DFT results

Task: estimate the DFT-r2SCAN result for the N–Se complex ($\mathrm{N_{i}}$–$\mathrm{Se_{Si}}$) in elemental silicon (defect charge +1, Cs point symmetry).
Answer: mean distance from N to 3 Si neighbours (for the defect's N, 64-site cell, one k-point) 1.733 Å and net spin moment 0 μB